DFT results

We ran PBEsol ΔSCF on r2SCAN+rVV10 geometries on a Cl atom (bonded to In; accepting an H bond from O; one of 2 alike) of intact adsorbed InCl3 on amorphous HfO2 with 6.7 OH per nm² (coverage 0.84 per nm²) (remark: not checked against measurements; one small patch, and a learned potential made the glass) and found that its Cl 2p3/2 binding energy minus that of Cl bonded to In in gaseous InCl3 is -2.75 eV.
When Cd on Ga's site next to a vacancy of Ga in wurtzite GaN (P63mc) (net spin 0 μB at charge 0 and 1 μB at charge -1, in a metastable form at charge -1) is calculated with DD-r2SCAN (remark: the same atoms are lower as another defect; a lower electronic state was found; such values missed their lab check), the structural relaxation energy of the q = 0 state from the atomic positions of the q = -1 state is 1.02 eV, the Huang-Rhys parameter for charge state 0, from the relaxed geometry of charge state -1 is 30, the energy of the effective phonon mode at charge 0, 1D configuration coordinate for the 0/-1 transition is 31 meV, the structural relaxation energy of the q = -1 state from the atomic positions of the q = 0 state is 1.01 eV, the Huang-Rhys parameter for charge state -1, from the relaxed geometry of charge state 0 is 32 and the energy of the effective phonon mode at charge -1, 1D configuration coordinate for the 0/-1 transition is 29 meV.
We ran r2SCAN on r2SCAN+rVV10 geometries on a C atom (bonded to 3 H and N; one of 2 alike) of intact adsorbed SiMe3(NMe2) on pristine Cu(100) (coverage 0.99 × 10¹⁴ cm⁻²) and found that its ground-state QTAIM charge of C is 0.24 e, its final-state partial charge on C from Bader analysis, including the charge of the core hole is -0.82 e and its extra electrons in the adsorbate's Bader volumes with the core hole relative to the ground state (overestimate of charge transfer) is 0.38.
When a surface Ti atom (bonded to 8 Si, and to O of the adsorbate; 0.1 Å above the adsorbate-free surface's top heavy atom) beside reacted SiMe3(OMe) (split into C3H9Si (on Si and Ti) and CH3O (on Ti)) on clean C54-TiSi2(001) slab (coverage 0.64 × 10¹⁴ cm⁻²) is calculated with RPBE ΔSCF on r2SCAN+rVV10 geometries (remark: its lab check passed, but had no case like this; the thin slab distorts; the surface is metastable, as it has a lower form; other products may be lower), the ΔE_B(Ti 2p3/2) relative to the substrate line is 0.97 eV.
We ran RPBE ΔSCF on r2SCAN+rVV10 geometries on a C atom (bonded to H and 2 C, and to Ru of the surface; one of 4 alike) of intact adsorbed HfCp2Cl2 on pristine Ru(0001) (coverage 0.99 × 10¹⁴ cm⁻²) (remark: its lab check passed, but had no case like this; partly dissociated, with a bond stretched by over 18%) and found that its C 1s core-level binding energy relative to E_F (calibrated against one experimental peak) is 284.19 eV.
When the etch step (*Si)2(*SiCl)SiCl + FNO(g) → (*Si)(*SiCl)SiClF + *Si(NO) (FNO breaking the Si-Si back bond) on Si(100)-(2×1), with one Cl on each dimer atom (1.18 nm² cell) is calculated with rev-vdW-DF2//r2SCAN+rVV10 (remark: not checked against measurements), the adsorption energy of the pre-reaction complex (negative if exothermic) is -0.17 eV.
When an O atom (neighbours Zn at 2.01 Å (which has 4 O), Zn at 2.05 Å (4 O), Zn at 2.05 Å (4 O), In at 2.19 Å (6 O)) in amorphous InGaZnO4 generated with a cooling rate of 270 K/ps (quenched structure 5, no defects, broadening of 1 eV, energy axis shifted so the ZnO peak matches experiment) is calculated with LAK with a full core hole on r2SCAN geometries (remark: not checked against measurements; a learned potential made the glass), the O K-edge XANES peak height (absolute cross section, peak 1 of 4) is 0.83 Mb, the absolute height of the 2nd of 4 peaks in the oxygen K-edge absorption spectrum is 0.80 Mb, the oxygen K-edge X-ray absorption cross section at peak 3 of 4 is 0.52 Mb and the photoabsorption cross-section σ at O K-edge peak 4 of 4 is 0.38 Mb.
We ran r2SCAN+rVV10 on the etch step (*O)3SiF + HF(g) + NH3(g) → (*O)2SiF2 + *OH + NH3(g) (HF breaking the Si-O back bond, with NH3 as the proton's relay) on (101) surface of α-cristobalite SiO2 with 4.9 fluorine atoms per square nanometer (simulation box with 1.63 nm² in-plane area) (remark: this method missed its lab check on barriers; a higher saddle may lie on the way; the saddle covers only a later part of the step) and found that its E(TS) − E(adsorbed reactants) is 0.71 eV, its TS energy relative to isolated reactants is -0.45 eV and its overall energy barrier (largest increase from any state to a subsequent one, including desorption) is 0.76 eV.
When Rh(C2H4)2(acetylacetonate) adsorbed on the Rh(111) surface pre-covered by 7.6 O atoms per nm² (1.57 nm² cell, acac: acetylacetonate) is calculated with rev-vdW-DF2 (remark: this method missed its lab check on clean surfaces; the layer has a lower arrangement that the search missed), the E_ad (negative = bound) is -1.57 eV.
When the gas-phase dissociative ionization e⁻ + Y(NH2)(OiPr)2 → Y(OiPr)2 + NH2⁺ + 2 e⁻ is calculated with r2SCAN-D4//ωB97X-D3(BJ) (remark: not checked against measurements), the thermodynamic energy threshold E_thr at 0 K is 14.89 eV.
When Ge on La's site in hexagonal La2O3 (P-3m1) (net spin 0 μB at charge -1 and 1 μB at charge -2) is calculated with HSE06 (remark: one charge is never the lowest (negative U); such energies were too low in their lab check), the E_opt (vertical), electron photoionization to the conduction band from charge -2 is 2.43 eV.
We ran r2SCAN+rVV10 on polar orthorhombic (Pca21) Hf0.5Zr0.5O2 with Ba on 3.12% of the cation sites and compensating vacancies on 1.56% of the O sites ((111) film at 0% biaxial strain, one quasi-random Zr16Hf15BaO63 cell, uniform polarization reversal through the tetragonal structure) and found that its anion switching displacement relative to the cations (mean) is 0.522 Å and its effective anion charge averaged over the switching path is -1.97 e.
We ran PBE0-D3(BJ)//ωB97X-D3(BJ) on gaseous Ni(CO) (name: carbonylnickel) and found that its adiabatic electron affinity (AEA) is 0.62 eV.
When GaF3 + CH3CH2OH → Ga(CH3CH2O)F2 + HF (gas-phase protonolysis) is calculated with ωB97X-D3(BJ), the Δ_rS(298 K, 1 bar) is -10.3 J/(mol K) and the zero-point energy correction to the reaction enthalpy is -5.8 kJ mol⁻¹.
When substitutional Al on the Ti site paired with an interstitial H atom in anatase titanium(IV) oxide (charge +1, spin 1/2, about Cs symmetry, nucleus: H with 1 O at 0.98 Å, part of the defect, 3.83 Å from the atom with the most spin) is calculated with HSE06 (remark: a lower, rearranged state exists), the ¹H Fermi contact coupling is -0.41 MHz, the ¹H dipolar hyperfine coupling T (A∥ = a_iso + 2T) is 1.20 MHz and the net spin within the atom's Voronoi cell is 0.000 electrons.
We ran HSE06-D3(BJ) on r2SCAN+rVV10 geometries on one H atom on free-standing monolayer h-BN, single B vacancy with 3 rim atoms replaced by O (at the maximum of the minimum-energy path through the sheet) and found that its total spin magnetic moment is 1 μB and its calculated HOMO–LUMO gap at the Γ point in a periodic sheet of 71 atoms is 1.34 eV.